Calculated properties

* Au₂La₃ (P4/mbm): AM05 D(E) averaged from about 0.2 eV below to about 0.2 eV above E_F 1.165 states/eV per atom
* TiBi₂CaO₆ (R3), at 16 GPa: HSE06 hybrid DFT atomic volume 12.3 Å3/atom